Computed values

Q: What does DFT-r2SCAN give for CuY8Se7 (Fm-3m)?
A: The energy of formation is -1.82 eV/atom.

Q: What does DFT-r2SCAN give for CoMg3La (P2_1/m)?
A: The quadrupole coupling size (Co) is 105 MHz and the highest NQR line (Co) is 22.2 MHz.

Q: What does DFT-r2SCAN give for IrSr2O3 (Immm)?
A: The colour CIELAB (L*) is 71, the colour CIELAB (a*) is -6, the colour CIELAB (b*) is 24 and the colour CIELAB (C*) is 25.

Q: What does r²SCAN+rVV10 give for CsTl2BiI6 (R3)?
A: The electrons per atom (filled shells, Cs 5p) is 6.0, the band centre from the valence band top (filled shells, Cs 5p) is -7.97 eV, the electrons per atom (filled shells, Tl 6s) is 2.0, the band centre from the valence band top (filled shells, Tl 6s) is -4.05 eV, the electrons per atom (filled shells, Tl 6p) is 1.0 and the electrons per atom (filled shells, Bi 6s) is 2.0.

Q: What does DFT-r2SCAN give for Rh2Y2La3 (C2/m)?
A: The volume is 29.1 Å³/atom.

Task: estimate the DFT-r2SCAN result for Ir6Co5Fe (P2/m).
Answer: volume 12.8 Å³/atom

Q: What does DFT-r2SCAN give for RhLaS (P-6m2)?
A: The energy of formation is -1.53 eV/atom.

Q: What does DFT-r2SCAN give for Nb3Mg5La7BaO24 (P1)?
A: The nearest neighbours (Nb–O) is 1.93 Å, the nearest neighbours (Mg–O) is 2.01 Å, the nearest neighbours (La–O) is 2.31 Å and the nearest neighbours (Ba–O) is 2.53 Å.

Q: What does r²SCAN+rVV10 give for PbLaBr5 (P21/m)?
A: The volume is 33.5 Å³/atom.

Task: estimate the DFT-r2SCAN result for Na3Sc2USe6 (C2/m).
Answer: calculated band gap 0.11 eV

Q: What does DFT-r2SCAN give for TiZr3Am4O14 (R-3m)?
A: The nearest neighbours (Ti–O) is 1.98 Å, the nearest neighbours (Zr–O) is 2.09 Å and the nearest neighbours (Am–O) is 2.28 Å.

Task: estimate the DFT-r2SCAN result for HoRh3B2 (P6/mmm).
Answer: volume 13.0 Å³/atom

Q: What does DFT-r2SCAN give for Ga7Ir4La3 (C2/m)?
A: The plasma frequency is 3.20 eV, the rms Fermi velocity is 4.10 ×10⁵ m/s, the resistivity times mean free path is 20.8 ×10⁻¹⁶ Ω m², the lowest plasma frequency is 2.19 eV, the highest plasma frequency is 4.35 eV and the resistivity times mean free path along best axis is 11.9 ×10⁻¹⁶ Ω m².

Task: estimate the r²SCAN+U result for MnLiNaCl6 (P312).
Answer: energy above hull 27 meV/atom and density 2.42 g/cm³

Q: What does DFT-r2SCAN give for PuCuTlS3 (Cmcm)?
A: The hole mass (along c) is 1.2 m_e and the hole mass (along a) is 5.6 m_e.

Q: What does DFT-r2SCAN give for KHClF (Ima2)?
A: The volume is 19.4 Å³/atom.

Task: estimate the DFT-r2SCAN result for Sc5Co2PtIn2 (P4/mbm).
Answer: net moment 0.07 μB/atom

Task: estimate the DFT-r2SCAN result for PdLaGe2 (Cmcm).
Answer: states at the Fermi level 0.33 per eV per atom

Task: estimate the r²SCAN+U+rVV10 result for MnBi2Br8 (C2/m).
Answer: mean Bader charge (Bi) 1.52 e, mean Bader charge (Mn) 1.35 e and mean Bader charge (Br) -0.55 e

Q: What does DFT-r2SCAN give for IrNi2Cr (I-4m2)?
A: The calculated band gap with spin-orbit coupling is 0.00 eV.

Q: What does DFT-r2SCAN give for GaHf3C (Cmcm)?
A: The mean Bader basin volume (Hf) is 15.5 Å³, the mean Bader basin volume (Ga) is 23.9 Å³ and the mean Bader basin volume (C) is 14.2 Å³.

Task: estimate the DFT-r2SCAN result for Al3NiZr2 (P6_3/mmc).
Answer: site moments (Zr) 0.48 μB and site moments (Ni) 0.18 μB

Task: estimate the DFT-r2SCAN result for Ir2CoMn (I-4m2).
Answer: volume 13.2 Å³/atom

Task: estimate the r²SCAN+rVV10 result for Ag3TaSe2S2 (Cmm2).
Answer: hole mass (along c) 0.82 m_e, hole mass (along b) 0.86 m_e and hole mass (along a) 0.86 m_e